Simulation summary

ωB97M-V/SMD//B3LYP-D4 predicts that the intermediate for Sc-N bond breaking in aqueous HCl etching of ScN (cluster model ScCl₂(H₂O)-NHSc(OH)₂(H₂O)) (3 further explicit waters, etchant at 1 mol/L, its parts already together, a path on which the metal first binds the new group; at this point: with the bond whole and a new group other than water on the metal) has a WBI(Sc–N_leaving) of 0.43, an intrinsic atomic orbital partial charge on the central scandium atom of 1.06 e and a partial charge on the leaving nitrogen from intrinsic atomic orbital analysis of -1.00 e.